Computed values

PBEsol gives an As-for-Si substitution in Hf1 Pd1 Si1 (space group Pnma) (25% As) an a of 6.530 Å, a b of 3.875 Å, a c-axis length of 7.551 Å, a mean distance between the dopant and its 9 nearest neighbours of 2.684 Å and an atomic volume change ΔΩ/Ω0 of 1.200 %.